HSE predicts that an N vacancy near the interface of SiO2 on the polar faces of Al0.25Ga0.75N (3.9 Å into the Al0.25Ga0.75N from interface 1, the metal face, (0001), of Al0.25Ga0.75N against SiO2, at a site bonded to 2 Al + 2 Ga) (remark: one site in one model; a metastable level; includes a wider rearrangement of the stack; this method missed its lab check) has a defect level above the Al₀.₂₅Ga₀.₇₅N VBM for a change of charge from +2 to +1 with atoms frozen in the initial-state geometry of 1.61 eV, a Franck-Condon relaxation energy in charge state +1 after the vertical transition from +2 of 1.05 eV, a defect level above the Al₀.₂₅Ga₀.₇₅N VBM for a change of charge from +1 to +2 with atoms frozen in the initial-state geometry of -0.34 eV, a Franck-Condon relaxation energy in charge state +2 after the vertical transition from +1 of 0.91 eV and a 1D configuration coordinate offset ΔQ, charge states +2/+1 of 3.8 amu^½ Å.